formula & symmetry & system & theory & M$_{tot}$ per cell [μB] & maximum site-projected spin moment [μB] \\
\hline
Cd$_3$ZnSn$_2$O$_8$ & Pm, no. 6 & neutral vacancy on the Sn sublattice ($\mathrm{V_{Sn}}$) (site 2 of 2), 28-atom cell & PBEsol & 4 & 0.577 \\